DFT results

1. TiN(111), with a full layer of O in the places of the next N, and H on one O in three, carrying the product of O-H* + Ru(dmbd)(CO)3 → O-Ru(CO)3(dmbd·H)*, reaction Ru(CO)3(dmbd·H)* + H2 → Ru(CO)2(dmbd·H)(H2)* + CO, 0.93 nm² cell, gas at 10 Pa: transition-state theory on r2SCAN+rVV10 (remark: not checked against measurements; includes a rearrangement of the surface) Arrhenius activation energy of the reaction from the adsorbed state (250 °C) 0.73 eV, log10 of the prefactor of the reaction from the adsorbed state in s⁻¹ (250 °C) 13.9, log10 of the rate constant of the reaction from the adsorbed state in s⁻¹ (250 °C) 6.9
2. amorphous HfO2 with 6.7×10¹⁴ OH/cm², reaction Hf(NMe2)4 → HfC8H24N4(H)* (in which the surface's O-H bond parts, with what it took from the surface in brackets; Hf(NMe2)4 = tetrakis(dimethylamido)hafnium) at a full inhibitor layer of CF3C2H4SH (bound by CF3C2H4SH + OH* → C3H4SF3* + H2O; 3.3 per nm²), 1.19 nm² slab cell, gas phase at 10 Pa: transition-state theory on HSE06-D3(BJ)//r2SCAN+rVV10 (remark: not checked against measurements; from a constrained structure, not a true saddle; one patch of a glass that a learned potential made; with estimated vibrations) Arrhenius activation energy of the reaction from the adsorbed state (250 °C) 0.41 eV, log10 of the rate constant of the reaction from the adsorbed state in s⁻¹ (250 °C) 5.9, log10 of the reverse rate constant in s⁻¹ (250 °C) 7.8, log10 of the forward rate per site in s⁻¹, ignoring the reverse reaction (250 °C) -2.3
3. a-SiO2 in the dried state (surface concentration of free OH: 1.4/nm²) with Si sites that are strained and exposed, reaction C6H6N* + H2 → aniline + H* at a full inhibitor layer of aniline (bound by aniline → C6H6N* + H*; 1.4 per nm²), 1.45 nm² slab cell, gas phase at 10 Pa: transition-state theory on rev-vdW-DF2//r2SCAN+rVV10 (remark: r2SCAN+rVV10 missed its lab check on layers' densities and losses; a higher saddle may lie on the way; a lower path may exist; one patch of a glass that a learned potential made; the slab has a lower form) Arrhenius activation energy of the reaction from the adsorbed state (250 °C) 2.29 eV, log10 of the rate constant of the reaction from the adsorbed state in s⁻¹ (250 °C) -11.2, log10 of the reverse rate constant in s⁻¹ (250 °C) -3.7, log10 of the reaction probability per collision (250 °C) -24.5